DFT results

[HSE06] Be2O7N2 in Pa-3, cubic: magnetic moment = 0.0 Bohr magnetons per atom
[r2SCAN+U] ZnCoO2 in P3m1: magnetic moment = 0.0 Bohr magnetons per atom
[r²SCAN] Ba5CAs2 in I41/a (remark: the magnetic order is undecided): magnetic moment = 0.0 Bohr magnetons per atom
[r²SCAN] PbGeF6 in R-3, rhombohedral: magnetic moment = 0.0 Bohr magnetons per atom
[r²SCAN] TaLi2O3 in Ama2, orthorhombic: magnetic moment = 0.0 Bohr magnetons per atom
[r²SCAN] HgFr2O2 in R-3m, rhombohedral: magnetic moment = 0.0 Bohr magnetons per atom
[r²SCAN] Y8Si in P-62m, hexagonal: magnetic moment = 0.0 Bohr magnetons per atom
[r2SCAN+rVV10] Sc2Te2Se in Fdd2, orthorhombic: magnetic moment = 0.0 Bohr magnetons per atom